{"formula": "BaPbAl₄O₂(BO₃)₄", "sg": "P2₁/m", "xc": "r²SCAN", "formation energy [eV per atom]": -2.82}
{"formula": "MgPH", "sg": "C2", "xc": "HSE06 with spin-orbit coupling where it matters, at 300 K", "density-of-states mass of the holes in HSE06 [mₑ]": 2.06}
{"formula": "Zr4SiCN4", "sg": "R3m", "xc": "r²SCAN", "density [g/cm³]": 6.49, "energy above competing phases [meV/atom]": 48, "cohesive energy [eV/atom]": 7.00, "states at Fermi level [per eV per atom]": 0.10}
{"formula": "Hf₁₀Ta₂Be₄CdSi₈Te₄", "sg": "C2/m", "xc": "r2SCAN+rVV10", "shear modulus [GPa]": 51, "Young's modulus [GPa]": 122}